Simulation summary

Ba6Bi3P (P21/c) was studied in r²SCAN+rVV10, where its zz component of the P electric-field-gradient tensor in its principal axis system equals 1.60 ×10²¹ V/m² and its ηQ(P) equals 0.48.
Within r2SCAN, SrLaAu4 (Immm) is found to have a CIELAB lightness L* of 78, an a* value of -4, a b* value of 16 and a chroma C* of 17.
Within r2SCAN, Zn(H2PO2)2·H2O (P21/c) is found to have an E_hull of 39 meV/atom, a cohesive energy per atom of 3.78 eV per atom and a ρ_calc of 2.47 g/cm^3.
Within r2SCAN, K2Sc2NpO6 (C2/m) is found to have a conduction-band effective mass of 5.80 m0.
Within r²SCAN+U, CsCuNiF5 (Imma) is found to have a hole effective mass along b of 5.0 m0, a hole eff. mass (a direction) of 10 m0 and a hole eff. mass (c direction) of 23 m0.
TiTa2NbB4 (Pmm2) was studied in r2SCAN, where its reflectivity at 450 nm equals 44 %, its reflectivity at 550 nm equals 48 %, its reflectivity at 633 nm equals 53 % and its reflectivity at 650 nm equals 54 %.
Within r2SCAN, V2GaN (R3m) is found to have a CIELAB lightness L* of 74, an a* value of 0.00, a b* value of 1 and a chroma C* of 1.
Within r2SCAN, cristobalite-type boron orthophosphate (I-4) is found to have a conduction-band effective mass of 0.57 m0.
Within r2SCAN, Au4BiSb3 (Pm-3m) is found to have a K0 of 90 GPa.
BaPtSi3 (I4mm) was studied in r2SCAN, where its unscreened free-carrier plasma energy ħω_p equals 4.66 eV, its lowest of the three principal unscreened plasma energies equals 3.76 eV, its energy of the lowest plasmon mode equals 14.45 eV, its quasi-static Q_LSPR (−ε1/ε2) at 633 nm equals 0.06, its total solar absorptance of an opaque surface equals 43 % and its daylight transmission at 10 nm thickness equals 36 %.
Within r2SCAN, U2CoC2H (Immm) is found to have an average QTAIM atomic volume of U of 17.5 Å³, an average QTAIM atomic volume of Co of 12.3 Å³, an average QTAIM atomic volume of C of 11.8 Å³ and an average QTAIM atomic volume of H of 4.3 Å³.
Within r2SCAN, La2RuGa (P21/m) is found to have a reflectivity at 450 nm of 56 %, a reflectivity at 550 nm of 55 %, a reflectivity at 633 nm of 57 % and a reflectivity at 650 nm of 57 %.